## ScUS3 (space group Cmcm)
r2SCAN results
incompressibility: 84 GPa

## Zr30BeIn4CBi18 (space group P31m)
LDA results
incompressibility: 112 GPa

## trigonal Ta₆In₃C₄ (space group P3̄m1)
r2SCAN results
incompressibility: 191 GPa

## Pt2AlGe (space group P21/c)
PBEsol results
incompressibility: 168 GPa